Calculated properties

TiS2 [Pa-3, #205] by vdW-DF2 => S-wave velocity of the polycrystalline material 3.587 km/s, elastic Debye temperature θD 444.4 K [expt.: TiS2 (P-3m1): Debye temperature 234 K (calorimetric, from T^3 term, counting one atom per mole, low-temperature heat capacity)]
Co8Pt [I4/mmm, #139], on the lattice of Co8Ni by r²SCAN => S-wave velocity of the polycrystalline material 3.265 km/s, elastic Debye temperature θD 491.2 K